tetragonal HfPd₂In (space group P4/mmm, tetragonal), neutral In-on-Pd antisite, 32-atom supercell by r²SCAN → N(E) within ~0.4 eV of E_F 0.396 states/eV per atom
tetragonal Ti₂In₅ (space group P4/mbm, tetragonal) by r²SCAN → N(E) within ~0.4 eV of E_F 0.630 states/eV per atom
trigonal HfWC (space group P31m, trigonal), substitutional Nb impurity at the W site, dopant: Nb, 16.7% by HSE → N(E) within ~0.4 eV of E_F 0.387 states/eV per atom
monoclinic Sc₃Co₂Ni₇ (space group C2/m, monoclinic) by r²SCAN (remark: doubtful: the cell isn't fully relaxed) → N(E) within ~0.4 eV of E_F 0.814 states/eV per atom, spin polarisation of the electronic states near the Fermi level -41.27 %, largest single-site spin moment (m_max) 1.743 Bohr magnetons
monoclinic La₃Pt₂Si₄ (space group C2/m, monoclinic), neutral Pt vacancy, 27-atom supercell by r²SCAN → N(E) within ~0.4 eV of E_F 0.556 states/eV per atom
Pd4In3Al (space group R3), neutral Pd-on-Al antisite, 32-atom cell by GGA-PBEsol → N(E) within ~0.4 eV of E_F 0.386 states/eV per atom
tetragonal TiTaMo₂ (space group P4/mmm, tetragonal) by GGA-PBEsol → N(E) within ~0.4 eV of E_F 1.163 states/eV per atom
orthorhombic PtPdSi₂ (space group Pmc2₁, orthorhombic), substitutional Ge impurity at the Si site (next to 2 Pd, 4 Pt and 2 Si), dopant: Ge, 6.25% by BLYP → N(E) within ~0.4 eV of E_F 0.264 states/eV per atom
cubic TaNi₄Cu (space group F4̄3m, cubic), neutral interstitial C, 24-atom supercell by HSE → N(E) within ~0.4 eV of E_F 0.444 states/eV per atom
tetragonal calcium nickel nitride (space group P4₂/mmc, tetragonal), substitutional Pd impurity at the Ni site, dopant: Pd, 12.5% by r2SCAN+rVV10 → N(E) within ~0.4 eV of E_F 0.464 states/eV per atom
rhombohedral Ti₃Ag₃S₈ (space group R3̄m, rhombohedral), neutral Ti-on-Ag antisite (4-fold site), 28-atom supercell by GGA-PBEsol → N(E) within ~0.4 eV of E_F 0.461 states/eV per atom
MgV4O10 (space group Amm2) by r²SCAN → N(E) within ~0.4 eV of E_F 0.191 states/eV per atom, spin polarisation of the electronic states near the Fermi level 94.65 %, largest single-site spin moment (m_max) 0.663 Bohr magnetons
ullmannite nickel antimony sulfide, substitutional Ge impurity at the Sb site, 1 of 8 replaced by r²SCAN → N(E) within ~0.4 eV of E_F 0.451 states/eV per atom
monoclinic NbMo₅ (space group C2/m, monoclinic), neutral Mo vacancy (site 3 of 3), 36-atom supercell by GGA-PBEsol → N(E) within ~0.4 eV of E_F 0.676 states/eV per atom
tetragonal Mg₅Si₃ (space group I4/mcm, tetragonal), substitutional Pb impurity at the Si site (5-fold site), dopant: Pb, 8.33% by HSE → N(E) within ~0.4 eV of E_F 0.263 states/eV per atom
monoclinic In₃NPSb (space group Cm, monoclinic), neutral Sb vacancy (site 1 of 2), 36-atom supercell by GGA-PBEsol → N(E) within ~0.4 eV of E_F 0.122 states/eV per atom